Q: What does r²SCAN+rVV10 give for the reaction Ga(CH3)3(g) → Ga(CH3)2* + CH3* (dissociative adsorption; Ga(CH3)2 goes to the As atom and CH3 to the Ga atom) at two bonded surface atoms (bare Ga and bare As) on clean GaAs(111)A-2×2 (1.66 nm² cell)?
A: The d(Ga–As) at the TS (bond formed) is 2.51 Å, the d(C–Ga) at the TS (bond formed) is 2.12 Å, the transition-state interatomic distance of the Ga–C bond broken in the reaction is 2.39 Å and the lower bound on the size of the imaginary frequency along the reaction coordinate at the TS is 35 1/cm.